Calculated properties

Compound & Symmetry & System & Functional & Remark & Result \\
\hline
quartz (silica) & P3$_{2}$21 & H$_{i}$ center, charge 0, spin 1/2, about C2 symmetry, nucleus: Si with 4 O at 1.61 Å, 3.62 Å from the atom with the most spin, mean of 2 alike & r2SCAN on HSE06 geometries & this charge is never the stable one & net spin on the atom (in its Voronoi cell) 0.002 electrons \\
diamond cubic Si & Fd-3m & C on Si's site next to interstitial Co, charge 0, spin 1/2, about C2v symmetry, nucleus: Si with 4 Si at 2.35 to 2.36 Å, 4.56 Å from the atom with the most spin, mean of 4 alike & r2SCAN on HSE06 geometries & - & net spin on the atom (in its Voronoi cell) 0.012 electrons \\
3C-SiC & F-43m & interstitial Si, 3C polytype, charge +1, spin 1/2, about Cs symmetry, nucleus: C with 4 Si at 1.75 to 1.93 Å, 1.75 Å from the atom with the most spin & r2SCAN on HSE06 geometries & this charge is never the stable one; the state is in doubt & net spin on the atom (in its Voronoi cell) 0.024 electrons \\
monoclinic HfO2 & P21/c & N on O's site next to interstitial F, charge -1, spin 1/2, on the O site with 3 Hf at a mean 2.08 Å, about C1 symmetry, nucleus: F with 1 N at 2.15 Å, 3 Hf at 2.20 to 2.57 Å and 3 O at 2.34 to 2.46 Å, part of the defect, 2.15 Å from the atom with the most spin & PBEsol on HSE06 geometries & this charge is never the stable one & net spin on the atom (in its Voronoi cell) 0.097 electrons \\
beta-Si3N4 & P63/m & Ge on Si's site next to a vacancy of Si, charge -1, spin 1/2, about C1 symmetry, nucleus: Si with 4 N at 1.69 to 1.74 Å, 1.69 Å from the atom with the most spin & HSE06 & - & net spin on the atom (in its Voronoi cell) 0.011 electrons; net s spin on the atom (in its PAW sphere) -0.003 electrons; net p spin on the atom (in its PAW sphere) -0.004 electrons; net d spin on the atom (in its PAW sphere) 0.010 electrons \\
cubic gallium phosphide & - & Va$_{P}$ center, charge 0, spin 1/2, about Cs symmetry, nucleus: P with 4 Ga at 2.35 to 2.37 Å, 2.35 Å from the atom with the most spin, mean of 2 alike & PBEsol on HSE06 geometries & this charge is never the stable one & net spin on the atom (in its Voronoi cell) 0.038 electrons \\
HfZrO4 & Pc & N on O's site next to a vacancy of O, polar orthorhombic phase, Hf and Zr in alternate (001) planes, charge 0, spin 1/2, on the O site with 1 Hf and 2 Zr at a mean 2.11 Å and the O site with 2 Hf and 2 Zr at a mean 2.19 Å, about C1 symmetry, nucleus: Hf with 5 O at 2.08 to 2.19 Å and 1 N at 2.13 Å, 3.93 Å from the atom with the most spin & PBEsol on HSE06 geometries & - & net spin on the atom (in its Voronoi cell) 0.155 electrons \\